Simulation summary

According to HSE06, BeCdNBr (P3m1) (under 5 GPa pressure) has a computed minimum direct energy gap of 1.718 eV.

According to LDA, BiSbS₃ (R3m) has an average volume per atom of 23.5 Å³/atom.

At the PBE level, a 2D slab of InSbSeTe₂ (remark: without LO-TO splitting) shows a highest Γ-point phonon frequency of 178 1/cm.

According to LDA, Mo₃TiN₄ (R3̄m) has a heat of formation of -1.17 eV per atom.